PET-OMAD-S (machine-learned potential) run on ordered Hf0.5Zr0.5GeAs (P4mm) finished: ΔHf = -0.8 eV per atom
optB88-vdW run on In4BAs3Sb2 (Cm) (remark: doubtful: it includes the strain energy of another functional's geometry) finished: ΔHf = 0.0 eV per atom
LDA run on NaAlSiO4 (I-4) (remark: doubtful: it includes the strain energy of another functional's geometry) finished: ΔHf = -3.1 eV per atom; vs observed: NaAlSiO4 (nepheline, P63): formation enthalpy -2092.8 kJ/mol (298 K)
revTPSS run on WUN4 (P4/mmm) (remark: doubtful: it includes the strain energy of another functional's geometry) finished: ΔHf = -0.4 eV per atom
LDA run on SnZrPb2O6 (P4/mmm) finished: ΔHf = -2.2 eV per atom
r2SCAN run on CdAu2GeTe4 (Amm2) finished: ΔHf = -0.1 eV per atom
BEEF-vdW run on Ni3CuPt6Ru6 (Fmm2) (remark: doubtful: it includes the strain energy of another functional's geometry) finished: ΔHf = 0.1 eV per atom
MACE-MPA-0 (machine-learned potential) run on Ag2Co2TiSe6 (P-31m) finished: ΔHf = -0.4 eV per atom